Calculated properties

Formula  Symmetry  Case  Theory  Result
monoclinic Ti4Nb4Si5Ge3  Pm  neutral Vac_Nb (next to 4 Ge, 2 Nb, 4 Si and 2 Ti), 32-atom cell  DFT-HSE06  average DOS within approximately ±0.4 eV of the Fermi level 0.447 states/eV per atom
La2Ni2GeSi  P4mm  Cu substituting for Si, 1 in 4  DFT-HSE06  average DOS within approximately ±0.4 eV of the Fermi level 0.525 states/eV per atom
In3B2P2As3  Cm  Si substituting for As (next to 1 B), 1 in 9  DFT-HSE06  average DOS within approximately ±0.4 eV of the Fermi level 0.061 states/eV per atom
trigonal Sc5Te3  P-31m  -  HSE03  average DOS within approximately ±0.4 eV of the Fermi level 0.677 states/eV per atom
monoclinic NiV2Se6  C2/m  S_Se (site 2 of 3), 1 in 18  DFT (LDA)  average DOS within approximately ±0.4 eV of the Fermi level 0.361 states/eV per atom
hexagonal Nb5BGe3  P63/mcm  neutral Vac_Nb (17-fold site), 36-atom cell  DFT-r2SCAN  average DOS within approximately ±0.4 eV of the Fermi level 0.441 states/eV per atom
Hf2Zr4CN5  Pmmm  -  DFT-r2SCAN  average DOS within approximately ±0.4 eV of the Fermi level 0.301 states/eV per atom
hexagonal Ta2NbV3N6  P-6  -  r2SCAN+D3(BJ)-ATM  average DOS within approximately ±0.4 eV of the Fermi level 0.241 states/eV per atom
cubic RhPdCuIn  F-43m  neutral Rh_Cu, 32-atom cell  DFT-HSE06  average DOS within approximately ±0.4 eV of the Fermi level 0.278 states/eV per atom
rhombohedral Co4NiVS8  R3m  neutral vanadium-on-Co antisite defect (4-fold site), 28-atom cell  DFT-r2SCAN  average DOS within approximately ±0.4 eV of the Fermi level 0.310 states/eV per atom; spin polarization near EF 37.16 %; total spin magnetic moment of the cell 5.837 Bohr magnetons; maximum site-projected spin moment 2.080 Bohr magnetons
tetragonal Mg3TiRh4  P4/mmm  neutral Vac_Rh, 32-atom cell  HISS  average DOS within approximately ±0.4 eV of the Fermi level 0.280 states/eV per atom
rhombohedral Ti4CrCN4  R3m  -  DFT-r2SCAN  average DOS within approximately ±0.4 eV of the Fermi level 0.322 states/eV per atom; spin polarization near EF -2.54 %; maximum site-projected spin moment 2.453 Bohr magnetons